We ran HSE06 with PBE spin-orbit shift and PBE potential alignment on a layer of Al4AsSb3 on +1%-strained GaIn3As4, starting with the cation plane (remark: positive if it keeps its carrier in the second material) and found that its valence band offset is -0.0682 eV and its conduction band offset is 0.950 eV. When CsInZr2O6 (space group C2/m, No. 12) is calculated with r2SCAN+rVV10, the formation energy is -2.96 eV per atom. We ran r2SCAN on Ac2CuSi2 (space group Cmcm, No. 63) and found that its formation energy is -0.61 eV per atom. We ran r2SCAN on Mg2GaB3 (space group P-3m1, No. 164) and found that its net magnetic moment is 0.00 μB per atom. We ran PBE on CsIrSn (space group P4/nmm) and found that its formation energy is -0.09 eV per atom. We ran r2SCAN on LaSBr (space group P21/c, No. 14) and found that its formation energy is -2.45 eV per atom. We ran r2SCAN on the (001) surface plane of TaMoAs2S4 (space group P2/m, No. 10) and found that its work function is 6.15 eV. When AcInSi (space group Imma) is calculated with r2SCAN, the net magnetic moment is 0.00 μB per atom.